Calculated properties

L12 CrPt3 (Pm-3m), (311) surface, 4.7 Å film by PBEsol+DMFT => max. long-lived d moment (PM state) 3.542 Bohr magnetons, max. instantaneous d moment 3.769 Bohr magnetons
RhIn₂ intermetallic (Fm3̄m, #225), (111) facet, 3.6 Å thick film by PBEsol+DMFT => max. long-lived d moment (PM state) 0.042 Bohr magnetons, max. instantaneous d moment 1.104 Bohr magnetons, quasiparticle mass renormalisation 1.058
BaFeNiP2 (Imm2) by PBEsol+DMFT => max. long-lived d moment (PM state) 0.670 Bohr magnetons, max. instantaneous d moment 1.827 Bohr magnetons
Rh2O3(II)-type iron(III) oxide (Pbcn, #60), (100) facet, 10.3 Å thick film by PBEsol+DMFT => max. long-lived d moment (PM state) 4.751 Bohr magnetons, max. instantaneous d moment 4.774 Bohr magnetons
W₃MoS₆Se₂ (Imm2, #44) by PBEsol+DMFT => max. long-lived d moment (PM state) 0.046 Bohr magnetons, max. instantaneous d moment 1.723 Bohr magnetons
Ti4ZnInO2 (P-6m2) by PBEsol+DMFT => max. long-lived d moment (PM state) 0.246 Bohr magnetons, max. instantaneous d moment 1.639 Bohr magnetons
TiSb₄ (titanium antimonide) (Cmmm, #65) by PBEsol+DMFT => max. long-lived d moment (PM state) 0.319 Bohr magnetons, max. instantaneous d moment 1.694 Bohr magnetons, quasiparticle mass renormalisation 1.232
2H-silver nickelate (P6₃/mmc, #194), neutral Vac(Ni), supercell of 32 atoms by PBEsol+DMFT (remark: doubtful: the cells may differ in a second way, such as a distortion that only some of them made, so their differences needn't come from the stated change) => max. long-lived d moment (PM state) 1.640 Bohr magnetons, max. instantaneous d moment 1.763 Bohr magnetons